{"compound": "Al2In3N2P3", "space_group": "R3m", "method": "r²SCAN", "V/N [Å³ per atom]": 19.3}
{"compound": "CuIrGeS4", "space_group": "Imma", "method": "DD-RSH-CAM", "theoretical lowest direct band-gap energy E_dir [eV]": 1.481}
{"compound": "HgNa2Br2I2", "space_group": "P1", "system": "on the lattice of Ag2HgBr2I2", "method": "PBEsol", "remark": "without LO-TO splitting", "highest Γ-point phonon frequency [cm^-1]": 204}
{"compound": "GeSnS2Se2", "space_group": "Cm", "method": "LDA", "hole effective mass (harmonic mean over directions) [m_e]": 0.500}